| compound | space group | case | method | result | expt. |
|---|---|---|---|---|---|
| Bi4As3Te | Pm | - | r2SCAN+rVV10 | mass per unit volume 8.43 g/cc; E$_{compound}$ − E$_{competing}$ phases 66 meV per atom; cohesive energy E$_c$ 2.74 eV per atom; total DOS at the Fermi energy 0.38 per eV per atom | - |
| Rb2AgVSe4 | Fddd | - | r2SCAN+rVV10 | mass per unit volume 4.45 g/cc; E$_{compound}$ − E$_{competing}$ phases -27 meV per atom; cohesive energy E$_c$ 3.58 eV per atom | - |
| Pt(CH$_5$N)$_2$(C$_5$H$_6$ON$_3$)$_2$·4H$_2$O | P$\bar{1}$, #2 | - | r2SCAN+rVV10 | mass per unit volume 2.06 g/cc; E$_{compound}$ − E$_{competing}$ phases 111 meV per atom; cohesive energy E$_c$ 4.33 eV per atom | - |
| manganese(II) fluoride | Fm$\bar{3}$m, #225 | - | r2SCAN | mass per unit volume 4.50 g/cc; cohesive energy E$_c$ 4.52 eV per atom | MnF2 (P42/mnm): density = 3.98 g/cm³ (single crystal), cohesive energy = 4.44 eV per atom (heats of formation) |
| C$_2$InTi$_3$ MAX phase | - | - | r2SCAN | mass per unit volume 5.84 g/cc; E$_{compound}$ − E$_{competing}$ phases -16 meV per atom; cohesive energy E$_c$ 6.17 eV per atom; total DOS at the Fermi energy 0.28 per eV per atom | - |
| Zr8H | P3m1 | no spin | r2SCAN | mass per unit volume 6.32 g/cc; cohesive energy E$_c$ 5.37 eV per atom; total DOS at the Fermi energy 0.993 per eV per atom | - |
| AlFePa | C2/m, #12 | - | r2SCAN | mass per unit volume 9.66 g/cc; E$_{compound}$ − E$_{competing}$ phases -72 meV per atom; cohesive energy E$_c$ 5.22 eV per atom; total DOS at the Fermi energy 0.52 per eV per atom | - |
| Ti2V2C3 | R-3m | - | r2SCAN | mass per unit volume 5.29 g/cc; E$_{compound}$ − E$_{competing}$ phases 16 meV per atom; cohesive energy E$_c$ 6.74 eV per atom; total DOS at the Fermi energy 0.27 per eV per atom | - |
| CSnZr$_3$ | Pnma, #62 | spin-unpolarized | r2SCAN+rVV10 | mass per unit volume 7.14 g/cc; cohesive energy E$_c$ 6.53 eV per atom; total DOS at the Fermi energy 0.437 per eV per atom | - |
| Ag$_{16}$AuIn$_{15}$Se$_8$Te$_{24}$ | P1, #1 | - | r2SCAN+rVV10 | mass per unit volume 6.01 g/cc; E$_{compound}$ − E$_{competing}$ phases 26 meV per atom; cohesive energy E$_c$ 3.08 eV per atom; total DOS at the Fermi energy 0.22 per eV per atom | - |
| Be$_2$MgTe$_3$ | Cmc2$_1$, #36 | - | r2SCAN+rVV10 | mass per unit volume 4.58 g/cc; E$_{compound}$ − E$_{competing}$ phases 34 meV per atom; cohesive energy E$_c$ 3.47 eV per atom | - |
| brannerite-type cadmium metavanadate | C2/m, #12 | - | r2SCAN | mass per unit volume 4.80 g/cc; E$_{compound}$ − E$_{competing}$ phases -11 meV per atom; cohesive energy E$_c$ 5.35 eV per atom | density = 4280 kg/m³ |
| BiCd$_2$K$_3$O$_6$ | C2/m, #12 | - | r2SCAN | mass per unit volume 5.87 g/cc; E$_{compound}$ − E$_{competing}$ phases -52 meV per atom; cohesive energy E$_c$ 3.43 eV per atom | - |
| IrNiSi | F$\bar{4}$3m, #216 | - | r2SCAN | mass per unit volume 11.49 g/cc; E$_{compound}$ − E$_{competing}$ phases -10 meV per atom; cohesive energy E$_c$ 6.06 eV per atom; total DOS at the Fermi energy 0.39 per eV per atom | - |
| Tl4V2O7 | P-3m1 | - | r2SCAN | mass per unit volume 7.21 g/cc; E$_{compound}$ − E$_{competing}$ phases -16 meV per atom; cohesive energy E$_c$ 4.76 eV per atom | Tl4V2O7 (phase not stated): density = 8.21 g/cm³ (292 K) |
| DyHf$_4$N$_6$ | C2/m, #12 | - | r2SCAN | mass per unit volume 11.18 g/cc; E$_{compound}$ − E$_{competing}$ phases 129 meV per atom; total DOS at the Fermi energy 0.16 per eV per atom | - |
| AgGaSe$_4$Sn | I$\bar{4}$, #82 | - | r2SCAN+rVV10 | mass per unit volume 5.44 g/cc; E$_{compound}$ − E$_{competing}$ phases 11 meV per atom; cohesive energy E$_c$ 3.40 eV per atom | AgGaSe4Sn (tetragonal): density = 5.419 g/cm³ (calculated from X-ray cell) |
| AsNb$_9$O$_{25}$ | I$\bar{4}$, #82 | - | r2SCAN+rVV10 | mass per unit volume 4.63 g/cc; cohesive energy E$_c$ 6.64 eV per atom | - |
| BaPdSb2 | P4/nmm | - | r2SCAN+rVV10 | mass per unit volume 6.85 g/cc; E$_{compound}$ − E$_{competing}$ phases 108 meV per atom; cohesive energy E$_c$ 3.85 eV per atom; total DOS at the Fermi energy 0.58 per eV per atom | - |
| Ag$_2$HgSe$_2$SiTe$_2$ | C2, #5 | - | r2SCAN+rVV10 | mass per unit volume 6.44 g/cc; E$_{compound}$ − E$_{competing}$ phases 67 meV per atom; cohesive energy E$_c$ 2.98 eV per atom | - |
| scandium tantalate | Cmc2$_1$, #36 | - | r2SCAN | mass per unit volume 6.35 g/cc; E$_{compound}$ − E$_{competing}$ phases 146 meV per atom; cohesive energy E$_c$ 7.23 eV per atom | - |
| EuO$_4$Pd$_3$ | Pm$\bar{3}$n, #223 | - | r2SCAN | mass per unit volume 8.91 g/cc; E$_{compound}$ − E$_{competing}$ phases -16 meV per atom; cohesive energy E$_c$ 4.63 eV per atom; total DOS at the Fermi energy 0.76 per eV per atom | - |
| Ta3As | P42/nbc | no spin | r2SCAN | mass per unit volume 14.97 g/cc; cohesive energy E$_c$ 7.09 eV per atom; total DOS at the Fermi energy 0.473 per eV per atom | - |
| Cd$_2$GeS$_4$ | I$\bar{4}$, #82 | - | r2SCAN | mass per unit volume 4.22 g/cc; E$_{compound}$ − E$_{competing}$ phases 13 meV per atom; cohesive energy E$_c$ 3.16 eV per atom | - |
| CuNiSb$_2$ | P$\bar{3}$m1, #164 | - | r2SCAN | mass per unit volume 8.31 g/cc; E$_{compound}$ − E$_{competing}$ phases 14 meV per atom; cohesive energy E$_c$ 3.54 eV per atom; total DOS at the Fermi energy 0.35 per eV per atom | - |
| zinc gallate spinel | - | - | r2SCAN+rVV10 | mass per unit volume 6.20 g/cc; E$_{compound}$ − E$_{competing}$ phases -62 meV per atom; cohesive energy E$_c$ 4.77 eV per atom | density = 6.1544 g/cm³ |
| La11Y12SbO24(O2)12 | Cm | - | r2SCAN | mass per unit volume 5.70 g/cc; E$_{compound}$ − E$_{competing}$ phases 82 meV per atom; cohesive energy E$_c$ 6.28 eV per atom | - |
| GaNiTa$_4$ | I422, #97 | - | r2SCAN | mass per unit volume 14.62 g/cc; E$_{compound}$ − E$_{competing}$ phases 35 meV per atom; cohesive energy E$_c$ 6.80 eV per atom; total DOS at the Fermi energy 0.91 per eV per atom | - |
| B$_{32}$Fe$_8$Ga$_2$OSc$_6$ | Cm, #8 | spin-unpolarized | r2SCAN | mass per unit volume 4.76 g/cc; cohesive energy E$_c$ 5.88 eV per atom; total DOS at the Fermi energy 0.26 per eV per atom | - |
| Cu2NiSnO4 | C2/m | - | r2SCAN | mass per unit volume 6.32 g/cc; E$_{compound}$ − E$_{competing}$ phases 19 meV per atom; cohesive energy E$_c$ 4.55 eV per atom | - |
| Cu$_2$MoO$_4$ | Fddd, #70 | - | r2SCAN+U | mass per unit volume 4.19 g/cc; E$_{compound}$ − E$_{competing}$ phases 76 meV per atom | - |
| Ag2HfF6 | P-62m | - | r2SCAN | mass per unit volume 7.57 g/cc; E$_{compound}$ − E$_{competing}$ phases 15 meV per atom; cohesive energy E$_c$ 4.73 eV per atom | - |